Relaxed structures from a DFT study of Cd on Al's site in ScAl7N8 (Cm)

They can include metastable forms and reference structures, such as a clean host or a free molecule. Learned potentials proposed many of the starting structures, and made any amorphous part.

A periodic cell (Al27CdN32Sc4, charge -1), relaxed in r2SCAN:
64
Lattice="-5.0116 6.3218 5.4805 5.0116 6.3218 -5.4805 -5.0257 6.3218 -5.484" pbc="T T T"
Al 0.065 11.038 -8.219
N -0.64 9.491 -7.423
Al -2.532 9.456 -7.344
Cd -2.459 12.644 -7.309
N -0.229 12.644 -7.289
Al 0.03 6.323 -5.464
N 1.984 6.323 -5.464
Sc 4.982 6.323 -5.475
Al -4.992 9.487 -5.46
N -3.042 9.492 -5.474
Sc -0.011 9.495 -5.488
N 2.058 9.52 -5.511
Al -4.991 15.802 -5.459
N -3.041 15.797 -5.474
N -3.066 12.645 -5.196
Al -2.479 7.891 -4.566
Al 2.537 7.956 -4.564
N -0.615 7.81 -4.539
N -5.609 8.002 -4.49
N -5.61 10.956 -4.484
Al -2.479 11.069 -4.485
N -0.584 11.162 -4.485
Al -2.479 14.22 -4.485
N -5.61 14.333 -4.484
N -5.609 17.287 -4.491
N 1.827 4.526 -2.871
N 1.827 8.119 -2.871
N -3.042 4.705 -2.759
Al -0.011 4.735 -2.77
N -3.042 7.94 -2.758
Al -0.01 7.911 -2.77
Al -4.946 7.929 -2.739
Al -4.986 11.041 -2.733
N -3.086 11.031 -2.68
Al 0.031 11.086 -2.726
Al -4.987 14.248 -2.732
N -3.086 14.259 -2.68
N -0.636 6.323 -1.976
Al -2.543 6.322 -1.858
Al -7.543 9.511 -1.864
N -5.651 9.476 -1.943
N -0.64 12.645 -1.935
N -0.539 3.144 -1.815
Al -2.434 3.171 -1.826
Al -2.433 9.475 -1.827
N -0.538 9.501 -1.814
Al -7.458 12.644 -1.825
N -5.54 12.645 -1.831
Al -2.521 12.645 -1.84
Al -4.924 6.323 0.046
N -2.975 6.324 0.038
Sc -0.038 6.322 -0.002
N -2.953 9.448 -0.032
Sc -5.022 9.473 -0.008
N -7.995 12.645 -0.013
Al -2.474 11.011 0.917
Al -7.49 11.076 0.914
N -5.627 11.157 0.941
Al -2.454 4.727 0.954
N -5.595 7.806 0.995
Al -2.454 7.919 0.955
N -3.076 4.79 2.761
Al -4.981 7.882 2.754
N -3.076 7.855 2.762

A periodic cell (Al27CdN32Sc4, charge +1, atomic moments summing to 1.5 μB), relaxed in r2SCAN with forces of up to 0.13 eV/Å left:
64
Lattice="-5.0116 6.3218 5.4805 5.0116 6.3218 -5.4805 -5.0257 6.3218 -5.484" pbc="T T T"
Al 0.067 11.003 -8.244
N -0.643 9.494 -7.421
Al -2.514 9.432 -7.312
Cd -2.5 12.644 -7.278
N -0.266 12.644 -7.287
Al 0.023 6.323 -5.471
N 1.978 6.323 -5.465
Al -4.995 9.491 -5.459
N -3.044 9.493 -5.469
Sc -0.012 9.489 -5.486
N 2.059 9.519 -5.508
Al -4.994 15.798 -5.458
N -3.043 15.796 -5.469
N -3.015 12.645 -5.221
Al -2.482 7.886 -4.568
Al 2.555 7.948 -4.614
N -0.614 7.807 -4.529
N -5.608 7.998 -4.498
N -5.607 10.962 -4.483
Al -2.474 11.044 -4.466
N -0.588 11.155 -4.485
Al -2.474 14.245 -4.466
N -5.607 14.327 -4.482
N -5.608 17.291 -4.498
N 1.836 4.534 -2.886
N 1.836 8.112 -2.886
Al -0.044 4.737 -2.771
Al -0.044 7.908 -2.771
Al -4.944 7.964 -2.764
N -3.048 4.727 -2.747
N -3.048 7.919 -2.747
Al -4.99 11.046 -2.727
N -3.09 11.028 -2.679
Al 0.02 11.088 -2.725
Al -4.99 14.243 -2.726
N -3.09 14.262 -2.679
N -0.595 6.323 -1.955
Al -2.497 6.323 -1.852
N -5.654 9.474 -1.941
N -0.643 12.644 -1.936
Al -2.44 3.172 -1.826
N -0.531 3.155 -1.82
Al -7.525 9.535 -1.831
Al -2.439 9.474 -1.827
N -0.53 9.49 -1.82
Al -7.451 12.645 -1.823
N -5.543 12.645 -1.832
Al -2.524 12.645 -1.843
N -2.988 6.323 0.016
Sc -0.038 6.323 0.023
N -2.953 9.448 -0.028
Sc -5.023 9.478 -0.006
N -7.984 12.645 -0.016
Sc -0.012 12.645 -0.009
Al -4.935 6.323 0.091
Al -2.454 4.725 0.948
Al -2.454 7.92 0.948
Al -2.457 11.019 0.866
Al -7.494 11.082 0.912
N -5.6 7.813 0.996
N -5.626 11.16 0.951
N -3.083 4.78 2.749
N -3.083 7.865 2.749
Al -4.992 7.879 2.756

A periodic cell (Al27CdN32Sc4, atomic moments summing to 0.7 μB), relaxed in r2SCAN with forces of up to 0.11 eV/Å left:
64
Lattice="-5.0116 6.3218 5.4805 5.0116 6.3218 -5.4805 -5.0257 6.3218 -5.484" pbc="T T T"
Al 0.053 11 -8.242
N -0.644 9.484 -7.418
Al -2.531 9.441 -7.339
Cd -2.512 12.644 -7.318
N -0.253 12.644 -7.286
Al 0.025 6.323 -5.458
N 1.98 6.323 -5.466
Al -4.995 9.49 -5.465
N -3.043 9.487 -5.47
Sc -0.01 9.486 -5.484
N 2.058 9.518 -5.512
Al -4.995 15.799 -5.464
N -3.043 15.802 -5.471
N -3.017 12.645 -5.215
Al -2.485 7.884 -4.566
Al 2.539 7.953 -4.578
N -0.618 7.81 -4.523
N -5.61 8.002 -4.501
N -5.609 10.964 -4.486
Al -2.476 11.048 -4.477
N -0.586 11.155 -4.484
Al -2.475 14.242 -4.477
N -5.609 14.325 -4.486
N -5.61 17.287 -4.501
N 1.851 4.527 -2.869
N 1.851 8.118 -2.869
Al -0.001 4.729 -2.767
Al -0.001 7.916 -2.767
Al -4.958 7.967 -2.761
N -3.058 4.728 -2.747
N -3.058 7.918 -2.747
Al -4.99 11.047 -2.729
N -3.089 11.027 -2.683
Al 0.031 11.085 -2.724
Al -4.99 14.242 -2.729
N -3.089 14.262 -2.683
N -0.595 6.323 -1.963
Al -2.491 6.323 -1.857
Al -7.542 9.527 -1.859
N -5.654 9.483 -1.938
N -0.642 12.645 -1.942
Al -2.441 3.173 -1.824
N -0.539 3.152 -1.821
Al -2.44 9.473 -1.824
N -0.538 9.494 -1.82
Al -7.455 12.645 -1.828
N -5.538 12.645 -1.825
Al -2.522 12.645 -1.842
N -2.987 6.323 0.015
Sc -0.028 6.323 0.01
N -2.954 9.449 -0.031
Sc -5.022 9.482 -0.003
N -7.993 12.645 -0.016
Sc -0.025 12.645 -0.008
Al -4.933 6.323 0.09
Al -2.472 11.014 0.902
Al -7.497 11.084 0.915
Al -2.46 4.723 0.953
N -5.597 7.812 0.996
Al -2.46 7.923 0.953
N -5.629 11.158 0.957
N -3.076 4.793 2.757
Al -4.98 7.882 2.757
N -3.076 7.853 2.757

A periodic cell (Al27CdN32Sc4, charge -3), relaxed in r2SCAN:
64
Lattice="-5.0116 6.3218 5.4805 5.0116 6.3218 -5.4805 -5.0257 6.3218 -5.484" pbc="T T T"
Al 0.127 10.96 -8.167
Cd -2.388 12.846 -7.432
Al -2.538 15.73 -7.41
Al -2.487 9.479 -7.285
N -0.584 9.455 -7.315
N 2.198 9.533 -5.579
Al 0.023 6.301 -5.459
N 1.988 6.318 -5.461
Al -4.993 9.493 -5.479
N -3.065 9.492 -5.462
N -3.044 15.758 -5.504
Al -4.995 15.791 -5.43
Sc 0.146 9.398 -5.31
N -3.069 12.598 -5.258
N -0.754 7.727 -4.574
Al -2.575 7.881 -4.56
Al 2.581 7.937 -4.496
N -5.555 8.002 -4.525
N -5.567 10.959 -4.481
Al -2.468 11.048 -4.499
N -0.567 11.11 -4.45
Al -2.47 14.162 -4.533
N -5.584 14.332 -4.439
N -5.61 17.257 -4.425
N 1.424 8.587 -3.228
N -2.989 4.616 -2.824
N 1.842 4.554 -2.796
Al -0.007 4.742 -2.757
Al -0.202 7.931 -2.792
N -3.086 7.972 -2.75
Al -5.084 7.847 -2.691
Al -4.967 11.048 -2.732
N -3.077 11.039 -2.68
Al 0.085 10.997 -2.699
Al -4.958 14.242 -2.691
N -3.054 14.22 -2.704
N -0.715 6.309 -1.978
Al -2.38 3.14 -1.87
N -5.634 9.508 -1.948
N -0.609 12.609 -1.931
N -0.498 3.124 -1.845
Al -2.751 6.29 -1.833
Al -2.499 9.478 -1.79
Al -7.442 12.649 -1.799
N -5.525 12.64 -1.82
Al -2.49 12.628 -1.839
N -4.847 6.213 -1.724
N -0.632 9.507 -1.723
Sc -0.061 6.327 -0.024
Sc -5.042 9.43 -0.013
N -2.98 9.451 0.028
N -8.036 12.605 -0.01
Sc -0.054 12.606 0.026
Al -4.849 6.259 0.118
N -2.9 6.323 0.147
Al -7.476 11.04 0.881
N -5.605 11.124 0.934
Al -2.405 4.701 0.992
N -5.579 7.753 1.011
Al -2.429 7.928 1.008
Al -2.48 11.026 0.986
N -3.025 4.819 2.802
Al -4.946 7.857 2.768
N -3.042 7.877 2.808

A periodic cell (Al27CdN32Sc4, charge -2, atomic moments summing to 0.5 μB), relaxed in r2SCAN with forces of up to 0.33 eV/Å left:
64
Lattice="-5.0116 6.3218 5.4805 5.0116 6.3218 -5.4805 -5.0257 6.3218 -5.484" pbc="T T T"
Al 0.068 11.029 -8.198
N -0.63 9.469 -7.404
Cd -2.404 12.63 -7.412
Al -2.527 9.446 -7.341
N -0.042 12.636 -7.236
N -3.012 6.313 -5.476
Al 0.026 6.312 -5.462
Al -4.978 9.494 -5.458
N -3.031 9.491 -5.473
Sc 0.002 9.483 -5.458
N 2.074 9.496 -5.496
Al -4.976 15.772 -5.459
N -3.03 15.777 -5.471
Sc 4.928 6.311 -5.424
N -3.053 12.634 -5.237
Al -2.492 7.885 -4.562
N -0.635 7.791 -4.545
Al 2.556 7.92 -4.518
N -5.581 8.034 -4.479
N -5.593 10.956 -4.478
Al -2.466 11.078 -4.498
N -0.568 11.158 -4.46
Al -2.466 14.191 -4.498
N -5.593 14.31 -4.478
N -5.579 17.231 -4.48
N 1.751 4.431 -2.892
N 1.761 8.184 -2.884
N -3.032 4.666 -2.758
Al -0.049 4.712 -2.773
Al -0.044 7.911 -2.772
N -3.03 7.959 -2.759
Al -4.94 7.92 -2.717
Al -4.98 11.035 -2.726
N -3.08 11.026 -2.689
Al 0.042 11.071 -2.702
Al -4.98 14.233 -2.727
N -3.08 14.241 -2.688
N -0.673 6.312 -1.982
Al -7.536 9.5 -1.857
N -5.639 9.479 -1.921
N -0.637 12.633 -1.915
Al -2.438 3.144 -1.812
N -0.555 3.125 -1.796
Al -2.613 6.312 -1.839
Al -2.436 9.478 -1.813
N -0.552 9.498 -1.797
Al -7.464 12.634 -1.8
N -5.544 12.634 -1.826
Al -2.517 12.633 -1.842
Sc -0.03 6.312 -0.024
Sc -5.005 9.466 0.025
N -2.932 9.451 -0.017
N -3.037 12.634 -0.001
Al -4.876 6.314 0.085
N -2.932 6.312 0.094
Al -7.505 11.062 0.918
N -5.65 11.157 0.935
Al -2.437 4.705 0.978
N -5.58 7.79 1.021
Al -2.436 7.919 0.977
Al -2.454 11.026 0.964
N -3.064 4.787 2.783
N -3.064 7.835 2.782
Al -4.969 7.874 2.779

A periodic cell (Al27CdN32Sc4, charge -1), relaxed in r2SCAN:
64
Lattice="-5.0116 6.3218 5.4805 5.0116 6.3218 -5.4805 -5.0257 6.3218 -5.484" pbc="T T T"
Al 0.022 11.038 -8.183
N -0.65 9.467 -7.423
Al -2.525 9.475 -7.324
Al -2.458 12.642 -7.305
N -0.547 12.642 -7.297
Al -2.525 15.81 -7.324
N 2.357 6.32 -5.472
Al -4.982 9.469 -5.461
N -3.057 9.494 -5.479
Sc -0.016 9.463 -5.476
N 2.067 9.458 -5.472
Sc -5.035 12.641 -5.46
N -2.963 12.643 -5.482
Al -4.982 15.815 -5.461
N -3.058 15.79 -5.48
Al -2.47 11.07 -4.55
Al -2.531 7.897 -4.519
Al 2.614 7.927 -4.518
N -5.547 8.015 -4.457
N -5.619 10.941 -4.54
N -0.593 11.157 -4.516
Al -2.469 14.215 -4.55
N -5.619 14.343 -4.54
N -5.547 17.269 -4.458
N -0.706 7.995 -4.347
Al -5.007 11.033 -2.786
Al 0.03 11.068 -2.76
Al -5.007 14.251 -2.786
N -3.101 4.724 -2.679
Al 0.018 4.732 -2.688
N 1.936 4.754 -2.723
Al -4.989 7.923 -2.702
N -3.102 7.917 -2.679
Al 0.018 7.909 -2.689
N 1.937 7.887 -2.722
N -3.083 11.05 -2.735
N -3.083 14.234 -2.735
N -5.643 12.642 -2.117
N -0.581 12.642 -2.003
N -0.618 6.321 -1.911
N -5.661 9.495 -1.942
Al -7.499 12.642 -1.861
Al -2.451 12.642 -1.874
Al -2.441 3.148 -1.816
N -0.53 3.125 -1.794
Al -2.506 6.32 -1.83
Al -2.44 9.492 -1.816
N -0.53 9.515 -1.794
Al -4.987 6.32 0.024
N -3.034 6.321 0.024
Sc -5.028 9.499 0.005
N -2.945 9.504 0.008
N -8.004 12.642 -0.01
Cd -4.928 12.643 -0.023
Sc -0.097 12.643 -0.013
Al -2.467 4.713 0.936
Al -2.467 7.927 0.937
N -5.604 7.804 0.965
Al -2.397 11.035 0.963
Al -7.543 11.064 0.962
N -5.717 10.967 1.134
N -3.093 4.731 2.735
Al -4.982 7.894 2.721
N -3.093 7.909 2.735

A periodic cell (Al27CdN32Sc4, charge +1), relaxed in r2SCAN with forces of up to 0.44 eV/Å left:
64
Lattice="-5.0116 6.3218 5.4805 5.0116 6.3218 -5.4805 -5.0257 6.3218 -5.484" pbc="T T T"
Al 0.034 11.049 -8.146
Al -2.5 9.468 -7.329
N -0.605 9.465 -7.346
Al -2.437 12.645 -7.287
N -0.543 12.645 -7.291
Al -4.945 9.45 -5.492
N -2.965 9.426 -5.455
N 1.967 9.408 -5.482
N -2.932 12.645 -5.464
Al -4.944 15.839 -5.492
N -2.963 15.864 -5.455
Sc -0.117 9.267 -5.394
Sc -5.02 12.645 -5.284
N -5.65 10.861 -4.564
Al -2.439 11.056 -4.561
N -0.558 11.072 -4.568
Al -2.439 14.233 -4.561
N -5.65 14.428 -4.564
Al -2.645 7.765 -4.511
Al 2.647 7.937 -4.507
N -5.516 8.022 -4.447
N -5.515 17.267 -4.447
N -0.77 7.192 -4.252
N -0.771 5.455 -4.25
Al -5.008 10.987 -2.838
N -3.082 11.05 -2.765
Al 0.057 11.046 -2.8
N -3.082 14.24 -2.765
Al -5.008 14.302 -2.837
N -3.089 4.748 -2.669
N 1.94 4.76 -2.719
Al -4.977 7.918 -2.666
N -3.089 7.899 -2.669
N 1.939 7.886 -2.719
Al 0.038 4.855 -2.582
Al 0.038 7.791 -2.583
N -5.682 12.644 -2.279
N -0.546 12.645 -2.097
Al -2.386 12.645 -1.966
N -0.537 3.172 -1.866
N -5.616 9.502 -1.866
N -0.536 9.474 -1.865
Al -7.542 12.645 -1.924
Al -2.475 3.151 -1.821
Al -2.499 6.323 -1.761
Al -7.511 9.499 -1.849
Al -2.474 9.495 -1.821
N -0.609 6.323 -1.69
Cd -4.642 12.642 -0.445
N -8.121 12.645 -0.111
Sc -0.18 12.644 -0.058
Al -4.983 6.322 0.019
N -3.044 9.559 -0.002
N -2.543 12.645 -0.025
N -3.053 6.323 0.057
Sc -5.128 9.698 0.087
Al -2.505 4.683 0.91
N -5.57 7.894 0.912
Al -2.505 7.963 0.91
Al -2.364 11.03 0.973
Al -7.657 11.204 0.97
N -3.083 4.705 2.716
Al -4.955 7.922 2.681
N -3.083 7.941 2.716

A periodic cell (Al27CdN32Sc4, atomic moments summing to 0.7 μB), relaxed in r2SCAN with forces of up to 0.14 eV/Å left:
64
Lattice="-5.0116 6.3218 5.4805 5.0116 6.3218 -5.4805 -5.0257 6.3218 -5.484" pbc="T T T"
Al 0.026 11.047 -8.185
N -0.633 9.472 -7.419
Al -2.516 9.477 -7.334
Al -2.448 12.645 -7.307
N -0.542 12.644 -7.302
N 2.357 6.323 -5.482
Sc -0.03 9.446 -5.483
Al -4.971 9.471 -5.47
N -3.033 9.489 -5.481
N 2.045 9.454 -5.477
N -2.961 12.644 -5.487
Al -4.971 15.817 -5.47
N -3.033 15.8 -5.481
Sc -5.035 12.645 -5.44
Al -2.465 11.078 -4.555
Al -2.465 14.211 -4.555
Al -2.576 7.881 -4.515
Al 2.626 7.932 -4.523
N -5.537 8.02 -4.466
N -5.622 10.932 -4.548
N -0.584 11.142 -4.53
N -5.622 14.357 -4.547
N -5.536 17.269 -4.466
N -0.717 7.911 -4.332
Al -4.998 11.031 -2.801
Al 0.037 11.072 -2.77
Al -4.998 14.258 -2.8
N -3.099 4.73 -2.679
Al 0.038 4.751 -2.653
N 1.943 4.757 -2.729
Al -4.986 7.919 -2.705
N -3.099 7.917 -2.679
Al 0.038 7.894 -2.653
N 1.943 7.889 -2.729
N -3.08 11.052 -2.745
N -3.08 14.237 -2.744
N -5.638 12.645 -2.122
N -0.577 12.645 -2.02
N -0.618 6.323 -1.893
Al -7.527 9.491 -1.853
N -5.645 9.495 -1.941
Al -7.502 12.644 -1.876
Al -2.444 12.645 -1.891
Al -2.449 3.149 -1.819
N -0.531 3.135 -1.813
Al -2.508 6.323 -1.819
Al -2.449 9.497 -1.819
N -0.531 9.511 -1.813
Cd -4.891 12.645 -0.077
Al -4.983 6.323 0.018
N -3.036 6.323 0.026
Sc -5.041 9.519 -0.005
N -2.965 9.514 0.004
N -8.009 12.644 -0.026
Sc -0.111 12.645 -0.028
Al -2.473 4.714 0.93
Al -2.473 7.932 0.93
N -5.596 7.824 0.951
Al -2.385 11.036 0.958
Al -7.588 11.086 0.965
N -5.728 11.058 1.148
N -3.088 4.729 2.731
Al -4.974 7.895 2.71
N -3.087 7.916 2.732

A periodic cell (Al27CdN32Sc4, charge -3), relaxed in r2SCAN with forces of up to 0.15 eV/Å left:
64
Lattice="-5.0116 6.3218 5.4805 5.0116 6.3218 -5.4805 -5.0257 6.3218 -5.484" pbc="T T T"
Al 0.032 11.047 -8.167
N -0.664 9.483 -7.431
Al -2.527 9.474 -7.332
Al -2.477 12.642 -7.273
N -0.557 12.642 -7.285
Al -2.528 15.811 -7.333
Sc -0.013 9.349 -5.484
Al -4.939 9.405 -5.497
N 2.07 9.442 -5.46
N -3.026 9.461 -5.495
N -3.005 12.642 -5.458
N -3.025 15.823 -5.495
Al -4.939 15.879 -5.498
N 2.547 6.321 -5.412
Sc -5.124 12.643 -5.229
N -5.594 10.784 -4.582
Al -2.469 11.058 -4.57
N -0.59 11.126 -4.575
Al -2.469 14.226 -4.57
N -5.593 14.501 -4.582
Al -2.52 7.867 -4.521
Al 2.655 7.923 -4.498
N -5.491 7.99 -4.443
N -5.49 17.293 -4.442
N -0.713 7.939 -4.278
N -5.93 12.642 -2.861
Al -5.018 11.036 -2.786
N -3.075 11.023 -2.767
Al -0.021 11.065 -2.802
Al -5.017 14.247 -2.786
N -3.075 14.262 -2.767
N -3.093 4.742 -2.661
N 1.94 4.761 -2.706
Al -4.98 7.914 -2.687
N -3.094 7.899 -2.66
N 1.94 7.879 -2.705
Al 0.019 4.755 -2.633
Al 0.018 7.884 -2.632
N -0.644 12.642 -2.067
N -5.676 9.479 -1.95
Al -7.542 12.642 -1.978
Al -2.442 3.146 -1.806
N -0.539 3.106 -1.803
Al -2.474 6.321 -1.791
N -0.593 6.32 -1.789
Al -2.442 9.495 -1.806
N -0.539 9.534 -1.804
Al -2.565 12.642 -1.822
Cd -4.956 12.641 -0.2
N -7.985 12.642 -0.08
Sc -0.156 12.641 -0.054
Al -4.97 6.319 0.021
N -3.016 6.32 0.046
N -2.942 9.521 0.021
Sc -5.025 9.613 -0.003
N -5.601 7.835 0.904
Al -2.422 4.705 0.973
Al -2.421 7.935 0.972
Al -2.355 11.041 0.982
Al -7.532 11.095 0.959
N -5.725 11.023 1.202
N -3.163 4.685 2.725
Al -5.033 7.897 2.678
N -3.163 7.956 2.725

A periodic cell (Al27CdN32Sc4, charge -2, atomic moments summing to 0.6 μB), relaxed in r2SCAN with forces of up to 0.18 eV/Å left:
64
Lattice="-5.0116 6.3218 5.4805 5.0116 6.3218 -5.4805 -5.0257 6.3218 -5.484" pbc="T T T"
Al 0.002 11.039 -8.178
N -0.66 9.466 -7.424
Al -2.533 9.47 -7.333
Al -2.464 12.642 -7.31
N -0.556 12.64 -7.297
Al -2.539 15.802 -7.32
N 2.498 6.355 -5.465
Sc -0.01 9.419 -5.482
N -3.04 9.481 -5.484
N 2.074 9.456 -5.462
N -2.956 12.641 -5.485
Al -5.001 15.813 -5.482
N -3.087 15.782 -5.487
Al -4.963 9.47 -5.436
Sc -5.03 12.632 -5.423
Al -2.453 11.062 -4.566
Al -2.453 14.226 -4.559
N -5.615 14.351 -4.555
Al -2.527 7.867 -4.528
Al 2.648 7.938 -4.507
N -5.601 10.927 -4.504
N -0.578 11.137 -4.545
N -5.542 17.257 -4.456
N -0.694 7.926 -4.374
N -5.513 8.028 -4.435
N -3.058 11.039 -2.763
Al 0.023 11.06 -2.781
Al -5.014 14.26 -2.801
Al 0.004 4.72 -2.657
N 1.927 4.753 -2.728
Al -4.982 7.921 -2.686
N -3.091 7.903 -2.678
Al 0.012 7.884 -2.703
N 1.928 7.88 -2.728
Al -4.996 11.045 -2.711
N -3.082 14.236 -2.739
N -3.135 4.722 -2.645
N -5.713 12.678 -2.2
N -0.58 12.637 -2.04
N -0.616 6.315 -1.879
N -5.69 9.472 -1.946
Al -7.531 12.644 -1.87
Al -2.459 12.631 -1.869
Al -2.438 3.147 -1.809
N -0.529 3.108 -1.759
Al -2.505 6.311 -1.815
Al -2.441 9.487 -1.819
N -0.533 9.503 -1.822
Cd -4.92 12.519 -0.059
Al -4.984 6.328 0.022
N -3.029 6.308 0.035
N -2.902 9.476 0.008
Sc -5.007 9.614 -0.013
N -8.034 12.63 -0.019
Sc -0.156 12.647 -0.022
N -5.591 7.824 0.937
Al -2.462 7.916 0.942
Al -2.41 11.041 0.937
Al -2.451 4.707 0.95
Al -7.605 11.054 0.977
N -5.824 10.915 1.235
N -3.108 4.719 2.733
Al -4.995 7.9 2.699
N -3.115 7.918 2.729

A periodic cell (Al27CdN32Sc4, charge -1), relaxed in r2SCAN with forces of up to 0.12 eV/Å left:
64
Lattice="-5.0116 6.3218 5.4805 5.0116 6.3218 -5.4805 -5.0257 6.3218 -5.484" pbc="T T T"
Al 0.013 11.001 -8.201
N -0.649 9.434 -7.441
Al -2.522 9.476 -7.341
Al -2.47 12.609 -7.284
Al -2.569 15.836 -7.304
N -0.62 12.382 -7.149
N -2.928 6.337 -5.489
Al 0.024 6.318 -5.478
Al -4.993 9.5 -5.508
N -3.029 9.484 -5.477
Sc -0.036 9.517 -5.506
N 2.019 9.516 -5.502
N -2.99 12.642 -5.453
Al 0.018 12.603 -5.417
Al -4.995 15.814 -5.432
N -3.066 15.81 -5.435
Al -2.404 7.893 -4.551
Al 2.499 7.923 -4.572
N -0.52 7.822 -4.524
N -5.608 10.963 -4.499
Al -2.482 11.076 -4.523
Al -2.477 14.21 -4.54
N -5.617 14.321 -4.497
N -5.615 17.299 -4.48
N -0.612 11.139 -4.437
Al 0.036 4.759 -2.756
N -3.081 4.738 -2.73
N 1.924 4.737 -2.739
Cd -4.973 7.89 -2.705
N -2.774 7.923 -2.729
Al 0.021 7.887 -2.733
N 1.949 7.887 -2.719
N -3.087 11.048 -2.714
Al -4.998 11.085 -2.731
Al 0.028 11.091 -2.713
Al -4.984 14.236 -2.747
N -3.077 14.24 -2.724
N -0.534 3.182 -1.867
N -0.574 6.301 -1.929
N -0.636 12.648 -1.938
Al -2.445 3.171 -1.832
Al -2.458 6.315 -1.842
Al -2.383 9.497 -1.817
N -0.471 9.503 -1.795
N -5.759 9.713 -1.819
Al -2.512 12.645 -1.837
Al -7.456 12.653 -1.838
N -5.546 12.68 -1.843
N -3.024 6.322 0.013
Sc -0.015 6.322 0.011
Sc -5.017 9.489 0.003
N -2.933 9.487 -0.008
Sc -10.028 12.648 -0.009
N -3.057 12.624 0.002
N -0.684 1.691 0.739
Al -2.469 4.724 0.946
Al -2.47 7.919 0.937
Al -7.478 11.086 0.94
Al -2.465 11.054 0.942
N -5.611 7.794 0.982
N -5.604 11.169 0.983
N -3.097 4.785 2.745
Al -5.001 7.886 2.742
N -3.093 7.889 2.745

A periodic cell (Al27CdN32Sc4, charge +1, atomic moments summing to 1.5 μB), relaxed in r2SCAN with forces of up to 0.15 eV/Å left:
64
Lattice="-5.0116 6.3218 5.4805 5.0116 6.3218 -5.4805 -5.0257 6.3218 -5.484" pbc="T T T"
Al 0.028 10.969 -8.212
N -0.653 9.429 -7.435
Al -2.526 9.473 -7.342
Al -2.479 12.599 -7.282
Al -2.609 15.837 -7.324
N -0.587 12.378 -7.139
N -2.953 6.332 -5.483
Al 0.035 6.321 -5.471
N 1.982 6.319 -5.47
Sc 5.006 6.322 -5.477
Al -4.973 9.549 -5.528
N -3.028 9.492 -5.475
Sc -0.042 9.519 -5.501
N 2.021 9.515 -5.498
N -2.98 12.646 -5.463
N -3.036 15.809 -5.454
Al -4.985 15.808 -5.433
N -5.695 8.073 -4.69
Al -2.411 7.895 -4.597
Al 2.471 7.942 -4.566
N -0.536 7.818 -4.507
N -5.609 10.984 -4.511
Al -2.476 11.084 -4.526
Al -2.477 14.208 -4.532
N -5.613 14.322 -4.495
N -5.61 17.295 -4.486
N -0.609 11.141 -4.433
Al 0.026 4.755 -2.763
Al -4.975 11.124 -2.771
N -3.08 4.726 -2.734
N 1.925 4.743 -2.734
Cd -5.01 7.828 -2.693
N -2.79 7.908 -2.725
Al 0.045 7.888 -2.735
N 1.971 7.878 -2.716
N -3.082 11.047 -2.715
Al 0.027 11.094 -2.709
Al -4.984 14.23 -2.744
N -3.081 14.235 -2.726
N -0.601 6.315 -1.953
N -0.534 3.18 -1.861
N -5.752 9.689 -1.906
N -0.629 12.652 -1.92
Al -2.448 3.159 -1.831
Al -2.474 6.266 -1.812
Al -2.379 9.53 -1.796
N -0.475 9.489 -1.799
Al -7.47 12.657 -1.835
N -5.552 12.663 -1.824
Al -2.506 12.651 -1.841
N -3.026 6.327 0.021
Sc -0.017 6.342 -0.005
Sc -5.031 9.474 0.004
N -2.956 9.484 -0.007
Al -4.976 6.278 0.099
Al -2.473 4.731 0.945
Al -2.468 7.922 0.949
Al -2.471 11.05 0.944
Al -7.478 11.086 0.939
N -5.602 7.802 0.988
N -5.596 11.159 0.966
N -3.095 4.782 2.749
Al -4.992 7.888 2.751
N -3.092 7.89 2.75

A periodic cell (Al27CdN32Sc4, charge +3, atomic moments summing to 1.4 μB), relaxed in r2SCAN with forces of up to 0.90 eV/Å left:
64
Lattice="-5.0116 6.3218 5.4805 5.0116 6.3218 -5.4805 -5.0257 6.3218 -5.484" pbc="T T T"
Al 0.019 10.988 -8.249
N -0.634 9.434 -7.514
Al -2.48 9.46 -7.464
Al -2.661 15.92 -7.254
Al -2.582 12.485 -7.224
N -0.678 12.29 -7.108
Al -4.738 9.772 -5.657
N -2.878 9.519 -5.552
Sc -0.103 9.658 -5.586
N 1.997 9.452 -5.484
Sc -4.958 6.469 -5.369
N -3.085 12.626 -5.438
Al -5.036 15.837 -5.438
N -3.124 15.805 -5.434
Al -2.252 7.875 -4.786
N -0.352 7.839 -4.552
Al 1.764 7.876 -4.565
N -5.604 10.864 -4.51
Al -2.453 11.139 -4.497
Al -2.523 14.209 -4.543
N -5.643 14.349 -4.506
N -5.6 17.401 -4.536
N -0.615 11.195 -4.397
N -3.993 7.825 -3.701
N -2.919 7.911 -2.894
N 1.875 4.714 -2.777
Al -0.008 4.762 -2.785
Al -4.965 14.225 -2.772
N -3.09 4.704 -2.74
Al -0.024 7.899 -2.664
N 1.925 7.868 -2.678
Al -4.989 11.085 -2.745
N -3.09 11.061 -2.721
Al 0.006 11.122 -2.674
N -3.068 14.223 -2.724
Cd -5.748 7.859 -2.572
N -0.651 6.322 -1.951
Al -7.469 12.638 -1.92
N -5.561 12.669 -1.897
Al -2.459 3.122 -1.816
N -0.526 3.149 -1.808
Al -2.505 6.205 -1.816
N -0.538 9.489 -1.816
Al -2.416 9.59 -1.797
N -5.818 9.77 -1.803
Al -2.496 12.663 -1.825
N -0.603 12.678 -1.803
Al -5.044 12.546 -0.082
N -7.897 12.626 -0.078
N -3.021 6.301 0
Sc -0.115 6.347 0.033
Sc -5.03 9.475 0.018
N -2.948 9.482 -0.028
N -3.086 12.61 -0.009
Al -4.986 6.306 0.098
Al -2.486 7.919 0.923
Al -7.505 11.047 0.923
Al -2.475 11.067 0.915
Al -2.487 4.662 0.95
N -5.648 7.797 0.99
N -5.643 11.149 0.973
N -3.136 4.779 2.718
Al -5.001 7.867 2.741
N -3.108 7.88 2.713
